crystal; symmetry; theory; remark; result; experimental value
orthopyroxene-type manganese metagermanate; -; PBEsol; -; spin moment at the Mn site 3.98 μ_B; ordered moment = 4.27 μB (orthorhombic, for Mn, 1.1 K, Mn II site)
alpha-manganese arsenide; -; LDA; in its own antiferromagnetic order; total magnetic moment per atom 0.0 μB per atom; saturation moment per atom = 1.7 μB (NiAs type, extrapolated to 0 K, magnetization)
scheelite lithium lutetium fluoride; -; PBE; -; enthalpy of formation -3.7 eV per atom; -
hydrogen trititanate; C2/m; HSE06+D3; -; enthalpy of formation -2.6 eV per atom; -